First-principles data

## In6As2PSb3 in C2/m
LDA results
remark: doubtful: it includes the strain energy of another functional's geometry
E_mix (ref. In2AsSb and In2PSb, both R-3m): 1.010 meV atom⁻¹